Q: What does PBE give for hexagonal zirconium oxide Zr3O (space group P6322, hexagonal)?
A: The formation energy is -1.39 eV per atom.

Task: estimate the SevenNet-l3i5 (machine-learned potential) result for orthorhombic intermetallic MnFe7 (space group Cmmm, orthorhombic) ((010) in-plane biaxial strain of -0.5%).
Answer: volume 11.2 Å³ per atom